First-principles data

Compound & System & Method & Remark & Initial-state In 1s binding-energy shift (relative to its element's mean in the defect-free film) [eV] & Initial-state In 1s binding-energy shift (relative to the same atom without the defect) [eV] \\
\hline
low-density a-InGaZnO4 (ρ = 5.24 g/cm³) & In atom (bonded to 6 O; to 5 O without the defect; 2.78 Å from the defect) at interstitial H (charge -1; as a hydroxyl; nearest metals Ga at 2.5 Å, In at 2.6 Å, In at 2.8 Å, In at 2.8 Å and In at 3.1 Å) & r2SCAN & not checked against measurements; a learned potential made the glass; metals trap two of the electrons, and in HSE06 such forms are almost never as stable as charge +1; without the cell's charged background, about 0.2 eV higher per unit of positive charge; with the core hole its sign may differ & -0.35 & 0.16 \\